DFT results

Mg5PdIn2 (I4/mmm, tetragonal), +1% equibiaxial strain in (001), other strain components zero | SCAN (remark: doubtful) | density of states within about 0.2 eV of the Fermi level: 0.315 states/eV per atom